First-principles data

## CoNiS2 (No. 115)
mBEEF results
magnetization M: 0.06 μB per atom